{"formula": "ordered In0.75Ga0.25Se0.5S0.5", "sg": "No. 156", "xc": "PBE+D3(BJ)", "hole eff. mass (directional harmonic avg.) [m0]": 0.197, "Hill shear modulus [GPa]": 16.10, "VRH-averaged elastic modulus E [GPa]": 40.77, "C11 [GPa]": 74.27, "C12 [GPa]": 23.09}
{"formula": "AgCu3O2", "sg": "No. 64", "case": "-2% (001) biaxial strain", "xc": "PBE", "hole eff. mass (directional harmonic avg.) [m0]": 0.482}
{"formula": "Sc2InN3", "sg": "No. 71", "xc": "GLLB-SC", "remark": "doubtful", "hole eff. mass (directional harmonic avg.) [m0]": 0.646}
{"formula": "O3-nickel dioxide", "xc": "LDA", "hole eff. mass (directional harmonic avg.) [m0]": 3.685}
{"formula": "ordered KBr0.75Cl0.25", "sg": "No. 229", "xc": "WC", "hole eff. mass (directional harmonic avg.) [m0]": 1.026}
{"formula": "Te2P2O9", "sg": "No. 9", "case": "uniaxial [100] strain of +1%", "xc": "PBE", "hole eff. mass (directional harmonic avg.) [m0]": 2.448}
{"formula": "PbZnSSe", "sg": "P3m1", "case": "+0.75% uniaxial strain along [1-100]", "xc": "PBE+D3(BJ)", "remark": "doubtful: the gap is so narrow that the bands may be inverted", "hole eff. mass (directional harmonic avg.) [m0]": 0.304}
{"formula": "HgBe3S2Se2", "sg": "No. 25", "case": "+2% (010) biaxial strain", "xc": "r2SCAN+SOC", "remark": "doubtful", "hole eff. mass (directional harmonic avg.) [m0]": 0.689}
{"formula": "KLaZr2O6", "sg": "Amm2", "xc": "PBE", "hole eff. mass (directional harmonic avg.) [m0]": 1.458}
{"formula": "ordered Sn0.4Si0.6C", "sg": "No. 160", "xc": "PBEsol", "hole eff. mass (directional harmonic avg.) [m0]": 0.473}
{"formula": "CdPTe3", "sg": "No. 12", "case": "+2.4% (001) biaxial strain", "xc": "PBEsol+D3(BJ)", "hole eff. mass (directional harmonic avg.) [m0]": 0.411}
{"formula": "Pb2SnTiO6", "sg": "No. 225", "case": "-2.25% (001) biaxial strain, out-of-plane dimension fixed", "xc": "PBE", "hole eff. mass (directional harmonic avg.) [m0]": 0.451}